Simulation summary

Ba3ZrTa4O15 (P4/mbm, no. 127) by r²SCAN shifted to the HSE06 gap -> refractive index at 589 nm (E ⊥ c) 2.12, refractive index for 589 nm light polarised parallel to the c-axis 2.17
Y6GeSe5 (C2/m, no. 12) by r2SCAN -> ρ × λ (worst axis) 19.9 ×10⁻¹⁶ Ω m²
Ag5(PO4)Te (P4/nmm, no. 129) by r²SCAN shifted to the HSE06 gap -> refractive index in the long-wavelength limit 2.50, electronic part of the relative permittivity (εel) 6.25, 589 nm refractive index 2.77, birefringence in the long-wavelength limit 0.118, optical anisotropy Δn (589 nm) 0.186, direct-transition absorption onset at α = 1 × 10⁴ cm⁻¹ 1.78 eV
NbO2I (Pnma, no. 62) by r²SCAN+rVV10 -> formation energy -2.23 eV per atom
Ca2CdTeO6 (P2_1/c, no. 14) by r2SCAN -> Ca-site Vzz -2.85 ×10²¹ V/m², asymmetry parameter η of the Ca EFG tensor 0.62, magnitude of the Ca quadrupole coupling constant 2.81 MHz, frequency of the uppermost Ca NQR line 0.578 MHz, Cd-site Vzz -3.37 ×10²¹ V/m², asymmetry parameter η of the Cd EFG tensor 0.33
YbAuCd (Pnma) by r2SCAN -> shear elastic modulus 25.5 GPa, modulus of elasticity 68.3 GPa, Poisson's ratio 0.34, density ρ 11.7 g/cc, bulk modulus B 70.2 GPa, AU 0.96
K2Cd3Ge2S8 (C2, no. 5) by r²SCAN+rVV10 -> electron effective mass at 14° from [101] 0.25 m_0, electron effective mass at 13° from [10−1] 0.31 m_0, electron m* (∥ b) 0.42 m_0
C4H8Br4O2Sn (Pbcn, no. 60) by HSE06 -> calculated VBM–CBM gap 3.23 eV